Calculations on TaNi$_2$Cu in #123 with GGA-PBEsol yield a bulk resistivity × MFP, basal plane of 8.031 10⁻¹⁶ Ω m² and a ρ$_{0λ}$ along c of 10.50 10⁻¹⁶ Ω m².